DFT (PBEsol) predicts that La4C4SO3 in Cm has a bulk modulus B of 59 GPa.

rVV10 predicts that NbWS₂Te₂ in No. 187 has a bulk modulus B of 46 GPa.

SevenNet-0 (machine-learned potential) gives LiAgGeO₃ in No. 19 a bulk modulus B of 62 GPa.

DFT (PBEsol) gives Cs₄AgAuPAs in No. 8 a bulk modulus B of 19 GPa.

PET-MAD-S 1.6 (machine-learned potential) predicts that AgY₂ in No. 123 has a bulk modulus B of 51 GPa.

DFT (PBEsol) gives IrAsTe in No. 31 a bulk modulus B of 148 GPa.

DFT (PBEsol) predicts that Zr6HfAl in P-6m2 has a bulk modulus B of 101 GPa.

DFT (PBEsol) predicts that Y₂CS in No. 160 has a bulk modulus B of 111 GPa.